Computed values

The neutral point defect V(O) (site 1 of 4) in Mn3TeO8 (P2, monoclinic) (24-atom cell, μi = μi(pure element)) was studied in GGA-PBEsol, where its defect formation energy equals 3.15 eV.

The point defect Ta(W) in B2 WMo (1 out of 16) was studied in HSE, where its DOS within ~0.4 eV of EF equals 0.363 states/eV per atom.

Within PET-MAD-S 1.6 (machine-learned potential), Sr3PbBa2B2N6 (I4mm) is found to have a highest zone-center phonon frequency of the computed cell of 1640 cm^-1 and a ΔE_mix vs. P4/mmm Sr2BaBN3 and P4/mmm Pb2BaBN3 of -26.72 meV per atom.

CoNi3Si4 (R3, rhombohedral) was studied in GAM, where its DOS within ~0.4 eV of EF equals 0.312 states/eV per atom.

A thin film exposing the (10-10) face of La3Pd6Zn2Al (thickness ≈ 10 Å, indices referred to the ordered cell, Y substituted for the outermost La) was studied in HSE, where its computed bandgap energy equals 0.00 eV.

Within GGA-PBEsol, the (110) surface of RuH (Fm-3m) (5.6 Å film) is found to have a specific surface energy of 2.63 J m-2.

Within MS-B86bl, a two-dimensional crystal of PdSnS4 (P2/m, monoclinic) (1-layer slab) is found to have an EA of 5.11 eV.

Within r²SCAN, the neutral point defect V(Sn) (site 4 of 8) in Sn8Ge7Si (P3m1, trigonal) (periodic cell with 48 atoms) is found to have a DOS within ~0.4 eV of EF of 0.177 states/eV per atom.

The (001) surface of SiN2 (Pa-3) (11.1 Å film) was studied in r²SCAN, where its specific surface energy equals 2.51 J m-2.

The point defect Sn(Nb) in BiNbO4 (C2/c, monoclinic) (1 out of 4) was studied in r²SCAN+D3(BJ)-ATM, where its substitutional energy equals 5.81 eV.

Within DFT-LDA, the (100) surface of WTiSi2 (Pmn21, orthorhombic) (slab thickness = 4.0 Å) is found to have a DOS within ~0.2 eV of EF of 0.901 states/eV per atom.

The neutral point defect V(S) (site 1 of 3) in Zn6S5Se (C222, orthorhombic) (24-atom cell, μi = μi(pure element)) was studied in PET-OMAD-S+D3(BJ) (machine-learned potential), where its defect formation energy equals 3.89 eV.